r²SCAN predicts that CdSnZn2Te4 (I-4) (-0.75% uniaxial strain along [001]) has an energy relative to the unstrained cell of 0.099 meV/atom and a uniaxial stress, positive in tension of -0.122 GPa.

LDA predicts that LaNi3Zn2 (Cmmm, orthorhombic) (remark: doubtful: it includes the strain energy of another functional's geometry) has a formation energy of -0.35 eV per atom.